Q: What does HSE06 hybrid DFT give for LiBe2BO4 (Pmn21)?
A: The calculated bandgap is 9.73 eV.

Task: estimate the HSE06 hybrid DFT result for Mn2GeO4 (Pnma).
Answer: calculated bandgap 2.85 eV